ThMnSi (space group P4/nmm) | r²SCAN with spin-orbit coupling, self-consistent | magnetic anisotropy constant K (r²SCAN, self-consistent) 0.68 MJ/m³ | MAE per magnetic atom (r2SCAN, self-consistent) 0.265 meV
dicobalt nitride (space group Pnnm) | r²SCAN with spin-orbit coupling, self-consistent | magnetic anisotropy constant K (r²SCAN, self-consistent) 0.57 MJ/m³ | MAE per magnetic atom (r2SCAN, self-consistent) 0.049 meV
FeBrF<sub>2</sub> (space group P4/nmm) | r²SCAN with spin-orbit coupling, self-consistent | magnetic anisotropy constant K (r²SCAN, self-consistent) -5.61 MJ/m³ | MAE per magnetic atom (r2SCAN, self-consistent) -2.690 meV
Ca<sub>3</sub>FeIrO<sub>6</sub> (space group R-3c) | r²SCAN with spin-orbit coupling, self-consistent | magnetic anisotropy constant K (r²SCAN, self-consistent) 2.39 MJ/m³ | MAE per magnetic atom (r2SCAN, self-consistent) 1.962 meV